DFT results

[HSE06 hybrid DFT] Y₁₇MnGa₅HfO₃₆ in Cm: calculated bandgap energy = 4.06 eV
[r2SCAN meta-GGA] Li₁₀Lu₁₀O₁₉ in P2₁/m: average volume per atom = 12.0 A^3/atom
[r2SCAN meta-GGA] Zr₁₃N₁₅ in C2/m: shear modulus = 135 GPa, E-modulus = 340 GPa
[r²SCAN+rVV10] CoSbTe₂ in Immm: net magnetic moment μ = 0.25 μ_B/atom
[r2SCAN meta-GGA] Cd15PbGe8Si8P32 in P1, (1-10) surface (remark: may be polar): E_surf = 0.72 J/m2
[r²SCAN, harmonic] monoclinic double perovskite Sr₂ScNbO₆: r2SCAN-calculated lowest optical vibrational frequency at Γ (minus sign for imaginary modes) = 81 cm^-1, maximum Γ-point phonon frequency ω_max (r²SCAN, no non-analytic term correction) = 813 cm^-1, softest cell-doubling zone-boundary phonon in r2SCAN (imaginary frequencies given as negative) = 67 cm^-1, wavenumber of the largest imaginary mode at the r²SCAN level (written as negative, 0 if absent) = 0 cm^-1, phonon cutoff frequency from r2SCAN = 813 cm^-1, mode-averaged phonon frequency ω_avg from the r2SCAN meta-GGA = 315 cm^-1
[HSE06 hybrid DFT] CeTb3Se6 in R3 (remark: 4f levels left out): calculated minimum vertical gap between the valence and conduction bands = 3.10 eV, calculated Eg^SOC = 2.84 eV
[r²SCAN+rVV10] BaAg2GeS4 in I-42m: ρ_calc = 4.95 g cm⁻³, formation energy with respect to competing phases = -31 meV per atom [expt.: density = 4.898 g/cm³ (tetragonal, calculated from X-ray cell)]
[r2SCAN meta-GGA] cubic Laves phase LaRh₂: ρ_calc = 10.23 g cm⁻³, formation energy with respect to competing phases = -91 meV per atom, cohesive energy of the solid = 5.66 eV/atom, N(EF) = 0.41 per eV per atom
[r2SCAN meta-GGA] Cu₄HfTe₄ in I-42m: r2SCAN electronic dielectric constant = 9.80
[r²SCAN+rVV10] Rb₃Sc₈S₁₂ in P2/m: ρ_calc = 3.21 g cm⁻³, formation energy with respect to competing phases = 33 meV per atom, cohesive energy of the solid = 5.28 eV/atom, N(EF) = 0.29 per eV per atom
[r2SCAN meta-GGA] FePd8 in Immm: average volume per atom = 14.7 A^3/atom
[vdW-DF-cx] BiSbSe2S2 in Cmc21: net magnetic moment μ = 0.00 μ_B/atom
[r2SCAN meta-GGA] Ta₄BC₃ in Cmcm: formation energy = -0.73 eV/atom
[r2SCAN meta-GGA] CuHf₄S₈ in P3m1: ρ_calc = 6.22 g cm⁻³, formation energy with respect to competing phases = 44 meV per atom, cohesive energy of the solid = 5.70 eV/atom, N(EF) = 0.36 per eV per atom
[r²SCAN+rVV10] beta-PbO in Pbcm: area-normalized exfoliation energy = 22.6 meV/Å²
[r²SCAN's harmonic phonons, and in part a learned potential's expansion of a structure that it relaxed and DFT didn't] CaFe2O4-type CaGa₂O₄: ΔEg(ZPR) with r²SCAN phonons = -588 meV, band-gap shift ΔEg at 300 K from the static-lattice value, using r2SCAN phonons = -715 meV, temperature derivative of the energy gap at T ≈ 300 K, with r²SCAN phonons = -0.861 meV/K
[r2SCAN meta-GGA] Ti₂W₂B₄C₃(0001) in R-3m: E_surf = 3.80 J/m2
[r2SCAN meta-GGA] MnTiN₂ in P4/mmm: ρ_calc = 5.79 g cm⁻³, formation energy with respect to competing phases = 0 meV per atom, cohesive energy of the solid = 5.64 eV/atom, N(EF) = 0.34 per eV per atom
[r2SCAN meta-GGA] CdZnPBr in Pna2₁: formation energy = -0.53 eV/atom
[r2SCAN meta-GGA] Cs₂Hg₃C₂₂ in Cmcm: formation energy = -0.04 eV/atom
[HSE06 hybrid DFT] MgInI3 in Cmcm: calculated minimum vertical gap between the valence and conduction bands = 3.55 eV, calculated Eg^SOC = 3.09 eV
[r²SCANh] Zn16ReP7N24 in Pm: net magnetic moment μ = 0.00 μ_B/atom
[r2SCAN meta-GGA] NaGdGe₂₈Te₆Se₂₄ in Pm: average volume per atom = 25.5 A^3/atom